DFT results

With HSE, we obtain for Sn₃Ge₂ [No. 44] (at 2 GPa) a mean density of states in a window of roughly ±0.2 eV centred on EF of 0.025 states/eV per atom. With AM05, we obtain for HfTiZrN₃ [No. 44] (on the lattice of ZrTiNbN3) a mean density of states in a window of roughly ±0.2 eV centred on EF of 0.363 states/eV per atom.